Calculations on the aqueous cleavage of the Si-O bond of Si(OSiH3)F2-OSiH3 (a cluster model of SiO2) by HF (2 further explicit waters, etchant at 1 mol/L, associative path) with B3LYP-D4/C-PCM (remark: this method missed its lab check; rough, as its top isn't a saddle) yield a Gibbs free energy rise ΔG (25 °C, between the two barrier-defining points of ωB97M-V) of 60.2 kJ mol⁻¹.
With HSE06 ΔSCF on r²SCAN+rVV10 geometries, we obtain for an N atom (in a molecule with no bond to the surface; bonded to H and 2 C; accepting an H bond from O) of intact adsorbed HNMe2 on low-cristobalite SiO$_{2}$ (101) facet terminated by single silanols at 4.9/nm² (θ = 0.61 nm⁻²) (remark: not checked against measurements) a core-level N 1s binding-energy shift (relative to N bonded to H and 2 C in gaseous HNMe2) of 0.37 eV.